According to RPBE ΔSCF on r2SCAN+rVV10 geometries, a surface Rh atom (bonded to 9 Rh, and to O of the adsorbate; 0.1 Å above the adsorbate-free surface's top heavy atom; one of 2 alike) beside intact adsorbed MoO2Cl2 on uncovered (111) face of rhodium (adsorbate coverage of 1.01 per nm²) (remark: its lab check passed, but had no case like this; at best metastable, as a reacted form is lower) has a core-level Rh 3d5/2 binding energy (from the Fermi level, calibrated to one measured line) of 307.09 eV and a core-level Rh 3d5/2 binding-energy shift (relative to the substrate's own line) of -0.13 eV.